formula; symmetry; system; theory; remark; result
diamond cubic silicon; -; S_Si–Ge_Si complex, M_tot = 1 μ_B at q = +1, M_tot = 0 μ_B at q = 0; HISS; such values missed their lab check; "vertical PL energy, conduction band electron captured by the defect at q = +1 0.09 eV; vertical photoionization energy for electron emission from charge state 0 0.14 eV; vertical transition energy for radiative hole capture, initial charge state 0 1.28 eV; optical ionization energy (vertical) for hole detrapping from charge +1 1.33 eV"
4H-silicon carbide; P6₃mc; Si_C–Mg_Si complex, on the quasi-cubic site of C and the quasi-cubic site of Si, net spin 0 μB at charge 0 and 1 μB at charge -1; DFT-r2SCAN; such energies were too low in their lab check; "vertical PL energy, conduction band electron captured by the defect at q = 0 1.15 eV; vertical photoionization energy for electron emission from charge state -1 1.78 eV; vertical transition energy for radiative hole capture, initial charge state -1 0.83 eV; optical ionization energy (vertical) for hole detrapping from charge 0 1.46 eV"
alpha-alumina; -; C_O defect, total spin moment of 1 μB in the -1 charge state and 0 μB in the -2 charge state, with a metastable structure in the -2 charge state; DD-r2SCAN; such values missed their lab check; "vertical PL energy, conduction band electron captured by the defect at q = -1 1.96 eV; vertical photoionization energy for electron emission from charge state -2 4.72 eV; vertical transition energy for radiative hole capture, initial charge state -2 5.43 eV; optical ionization energy (vertical) for hole detrapping from charge -1 8.19 eV"
monoclinic hafnium oxide; P2₁/c; Nᵢ–Ti_Hf complex, total spin moment of 0 μB in the -1 charge state and 1 μB in the -2 charge state, with a metastable structure in the -2 charge state; DFT-HSE06; "one charge is never the lowest (negative U); the host also self-traps holes; such energies were too low in their lab check"; "vertical transition energy for radiative hole capture, initial charge state -2 3.11 eV; optical ionization energy (vertical) for hole detrapping from charge -1 5.23 eV"